First-principles data

MACE-MPA-0 (machine-learned potential) gives SrLaPt₂P₂ (P3̄m1) a Hill-averaged shear modulus G_H of 41.57 GPa, a Hill Young's modulus E_H of 109.3 GPa, a second-order elastic constant C11 of 178.4 GPa, a second-order elastic constant C12 of 93.23 GPa, a second-order elastic constant C13 of 54.78 GPa and a second-order elastic constant C33 of 139.9 GPa.

PBEsol predicts that Zr₄Co₃NiSi₄ (Pm) has a computed energy gap of 0.00 eV.

r²SCAN gives N substituting for O in SrScPO (Pmc21) (1 in 8) a lattice constant a of 4.599 Å, a unit-cell edge length b of 6.791 Å, a lattice constant c of 6.104 Å, a mean distance between the dopant and its 2 nearest neighbours of 1.983 Å and a relative change in volume per atom of 0.314 %.

LDA predicts that Sr₂Ga₃ (Cmcm) has an electronic DOS in a window of about ±0.2 eV centered on the Fermi energy of 0.548 states/eV per atom.

rev-vdW-DF2 gives InSbS₄ (P2/m) a volume per atom of 22.9 Å³/atom.

r²SCAN gives a cobalt dopant on a nickel site (site 2 of 3) in Fe₃Pt₂Ni₅ (P4/mmm) (10% Co doping) an electronic DOS in a window of about ±0.4 eV centered on the Fermi energy of 0.891 states/eV per atom, a spin polarization near E_F of -59.63 %, a total spin magnetic moment of the cell of 26.79 Bohr magnetons and a maximum local spin moment of 3.010 Bohr magnetons.

HSE06 gives a tin dopant on an aluminum site in Cu₂TlAlSe₄ (I4̄) (site fraction 1/4) a computed widest DOS gap near the Fermi level E_F of 0.365 eV and a computed E_gap (HOMO-LUMO) of 0.000 eV.

PBEsol gives the (001) surface of Pt2Cu3 (P42/m) (7.6 Å film) a vacuum work function of 5.30 eV.

PBEsol gives neutral antisite barium on the lanthanum sublattice in BaLaPd₂Sb₂ (P3̄m1) (pure-element reservoirs, 24-atom supercell) (remark: doubtful) an energy of formation of 1.11 eV.

PET-OMat-S (machine-learned potential) predicts that a neutral platinum vacancy in BaPtIn₃ (P4/nmm) (pure-element reservoirs, 30-atom supercell) has an energy of formation of 1.59 eV.

r²SCAN predicts that a zinc dopant on a tungsten site in D019 WCo₃ (P6₃/mmc) (25% Zn doping) has an electronic DOS in a window of about ±0.4 eV centered on the Fermi energy of 0.765 states/eV per atom, a spin polarization near E_F of -36.32 %, a total spin magnetic moment of the cell of 10.56 Bohr magnetons and a maximum local spin moment of 1.509 Bohr magnetons.

LDA predicts that an aluminum dopant on a mercury site (site 1 of 3) in MgCd₃Hg₃S₇ (P1) (site fraction 1/6) (remark: doubtful: it includes the strain energy of another functional's geometry) has a ΔE_sub of -1.26 eV.